First-principles data

Within optB88-vdW, trigonal GeSSe in P3m1 is found to have a formation enthalpy of -0.2 eV/atom.
Within DFT-LDA, WC-type MoN in P-6m2 (remark: doubtful: it includes the strain energy of another functional's geometry) is found to have a formation enthalpy of -0.7 eV/atom. As measured, MoN (phase not stated) has a formation enthalpy of -17 kcal/mol.
Within GGA-PBEsol, cubic Hg2Re2O7 in Fd-3m is found to have a formation enthalpy of -1.1 eV/atom.
tetragonal Ba3ZrNb2O9 in P4/mmm was studied in GGA-PBEsol, where its formation enthalpy equals -3.1 eV/atom.
Within GGA-PBE, Hf8O13 in R-3 is found to have a formation enthalpy of -3.1 eV/atom.
Within GGA-PBEsol, In5P2As3 in R3m is found to have a formation enthalpy of -0.2 eV/atom.
hexagonal MoReS4 in P-6m2 was studied in DFT-LDA (remark: doubtful: it includes the strain energy of another functional's geometry), where its formation enthalpy equals -0.8 eV/atom.
trigonal Mg4As2O9 in P-3c1 (P-3c1 ordering, 50% unlike pairs) was studied in optB86b-vdW (remark: doubtful: it includes the strain energy of another functional's geometry), where its formation enthalpy equals -2.3 eV/atom.